Simulation summary

According to LAK, Rb₂SiP₂ (Ibam) has a volumetric mass density of 2.92 g cm⁻³ and an energy above the convex hull of competing phases of -114 meV per atom.
At the r2SCAN level, Sr₂Y₂O₅ (Pnma) shows a volumetric mass density of 4.72 g cm⁻³, an energy above the convex hull of competing phases of 100 meV per atom and an atomisation energy per atom of 6.27 eV per atom.
According to r2SCAN+rVV10, TiSi₂N₄ (Pnma) has a volumetric mass density of 3.38 g cm⁻³, an energy above the convex hull of competing phases of 103 meV per atom and an atomisation energy per atom of 6.20 eV per atom.
When Sc2Se3 (Fddd) is measured, the cohesive energy is 4.91 eV per atom (heats of formation). When Sc2Se3 (Sc2S3 type, orthorhombic, Fddd) is measured, the density is 4.55 g/cm³ (298 K). At the r2SCAN+rVV10 level, scandium(III) selenide (Immm) shows a volumetric mass density of 4.51 g cm⁻³ and an atomisation energy per atom of 5.25 eV per atom.
According to r2SCAN, CsNaSrSi₄ (P2₁3) has a volumetric mass density of 2.85 g cm⁻³, an energy above the convex hull of competing phases of 36 meV per atom and an atomisation energy per atom of 3.40 eV per atom.
At the r2SCAN+U level, Fe₂GaVO₆ (P1) shows a volumetric mass density of 4.95 g cm⁻³ and an energy above the convex hull of competing phases of 32 meV per atom.
According to r2SCAN, WRu₄ (Cmcm) has a volumetric mass density of 13.98 g cm⁻³, an atomisation energy per atom of 6.63 eV per atom and a DOS at E_F of 0.884 per eV per atom.
According to r2SCAN, Mo₇B₂ (Pmmn) has a volumetric mass density of 9.64 g cm⁻³, an energy above the convex hull of competing phases of 9 meV per atom, an atomisation energy per atom of 5.98 eV per atom and a DOS at E_F of 0.48 per eV per atom.